Ag2 Ge1 Hg1 Te4 (space group I-42m), (100) surface plane, 15.8 Å film / r2SCAN meta-GGA / surface energy σ 0.35 J/m2
Ni1 Pd1, film, in (11-20) orientation,, about 8 Å thick, with Ru for the outermost Pd / HSE03 (remark: doubtful) / workfunction 4.12 eV
ZrPdSi (space group P31m) / AM05 / D(E) averaged from about 0.4 eV below to about 0.4 eV above E_F 0.503 states/eV per atom
S4 Zr5 (space group I4/m) / SCAN+rVV10 (remark: doubtful: it includes the strain energy of another functional's geometry) / ΔH_f -1.50 eV atom⁻¹
Ca1 La4 Y1 (space group P4/mmm) / PET-MAD-S 1.6 (machine-learned potential) / lowest zone-center optical phonon frequency (negative if imaginary) 30.84 cm⁻¹
Ga8 Pt6 Si1 (space group R-3), (0001) surface plane, 10.5 Å film / r²SCAN+SOC / workfunction 4.25 eV
Cu1 Hf2 Pd1 (space group P4/mmm), (110) surface plane, 9.2 Å film / HISS / calculated electronic band gap 0.00 eV
Cs2MoOF5, (100) film, about 10 Å thick ({110} on the underlying cubic axes) / SOGGA / maximum spin magnetic moment on a single atom 0.850 μ_B